Computed values

With HSE06, we obtain for Ir substituting for Ta in Ta2O5 (Cmmm) (1 in 8) (remark: doubtful: it includes the strain energy of another functional's geometry) a ΔE_sub of 9.14 eV.
Calculations on the I_Se defect in a sheet of Bi2S2Se (1 out of 7) with HSE06 (remark: doubtful: it includes the strain energy of another functional's geometry) yield a ΔE_sub of 1.10 eV.
Calculations on the Ru_Ge defect in thortveitite-type scandium pyrogermanate (1 out of 6) with SG4 (remark: doubtful: it includes the strain energy of another functional's geometry) yield a ΔE_sub of 4.28 eV.
Calculations on the Au_Nb defect in Nb3Te4 (P63/m) (1 out of 12) with BLYP (remark: doubtful: it includes the strain energy of another functional's geometry) yield a ΔE_sub of 1.22 eV.
With PBEsol, we obtain for Ag substituting for Mg in NaMgSb (P4/nmm) (1 in 16) a ΔE_sub of 1.04 eV.
With LDA, we obtain for the S_As defect (site 2 of 2) in As3Ga4In4Sb5 (P1) (1 out of 6) (remark: doubtful) a ΔE_sub of -0.45 eV.
Calculations on the Sn_In defect in AgInTiZn (P4mm) (1 out of 8) with WC (remark: doubtful: it includes the strain energy of another functional's geometry) yield a ΔE_sub of 0.02 eV.
With r²SCAN+SOC, we obtain for C substituting for B in VW2B2 (P4/mbm) (1 in 12) a ΔE_sub of 2.11 eV.
With PET-OMAD-S (machine-learned potential), we obtain for Se substituting for Cd in Cu2CdSnTe4 (I-42m) (1 in 4) a ΔE_sub of 1.70 eV.
Calculations on the Hg_In defect (next to 4 Ga and 8 In) in BiGaIn6 (P4/mmm) (1 out of 24) with r2SCAN (remark: doubtful) yield a ΔE_sub of -0.07 eV.
With PET-OMat-S (machine-learned potential), we obtain for Se substituting for Cl in KAgOsCl6 (P312) (1 in 18) a ΔE_sub of 1.39 eV.
Calculations on Rh substituting for Fe in K2FeC4O4 (Fddd) (1 in 4) with r2SCAN yield a ΔE_sub of 2.56 eV.